Calculated properties

Within PBE+U, monoclinic NiVO$_5$P (No. 15) is found to have an enthalpy of formation of -2.3 eV atom⁻¹. KZnSb (P63/mmc) was studied in r2SCAN+rVV10, where its enthalpy of formation equals -0.5 eV atom⁻¹. monoclinic TaCoCa$_2$O$_6$ (No. 11) was studied in r2SCAN+U, where its maximum local moment m$_{max}$ equals 2.98 μ_B, its J$_s$ equals 0.00 T and its ferromagnetic stabilization energy relative to the lowest competing magnetic order equals -143 meV per magnetic atom. Within DFT (r2SCAN), tetragonal cupric oxide (No. 142) is found to have a calculated minimum direct band gap of 0.98 eV. Within r2SCAN+U fit to orders, mean field, NaFePdF6 (P312) (transition: Néel) is found to have a mean-field Néel temperature T_N from energy mapping of 23 K. Within DFT (r2SCAN), monoclinic FeCrHf$_2$Ge$_2$ (No. 11) is found to have a crystallographic density D$_x$ of 10.42 g/cm^3, an energy of cohesion of 5.30 eV atom⁻¹ and a DOS at E$_F$ of 0.44 per eV per atom. Within DFT (r2SCAN), rhombohedral NiFe$_{15}$ (No. 166) is found to have an atomic volume of 12 Å³/atom. Within DFT (r2SCAN), trigonal MgCu$_2$Te$_2$ (No. 164) is found to have an enthalpy of formation of -0.4 eV atom⁻¹. Within r2SCAN linear response, scheelite-type OsKO$_4$ (transition: Néel) is found to have a Curie-Weiss temperature from linear response of -46 K, a width of the magnon spectrum calculated by linear response of 27 meV and a magnon velocity from linear response of 12.8 km/s. Pr3Nb2N6 (I4/mmm) was studied in DFT (r2SCAN), where its enthalpy of formation equals -1.5 eV atom⁻¹. Within DFT (PBE), RbCrBr3 (P63/mmc) is found to have a crystallographic density D$_x$ of 3.95 g/cm^3, an energy relative to competing phases of 76 meV atom⁻¹, an energy of cohesion of 2.90 eV atom⁻¹ and a DOS at E$_F$ of 0.97 per eV per atom. Within r2SCAN+rVV10, cubic sodium antimonate (No. 227) is found to have a crystallographic density D$_x$ of 4.77 g/cm^3, an energy relative to competing phases of 43 meV atom⁻¹ and an energy of cohesion of 4.29 eV atom⁻¹. Experimentally, NaSbO3 (R-3) has a density of 4.8 g/cm³ (powder, commercial grade, about 95% pure).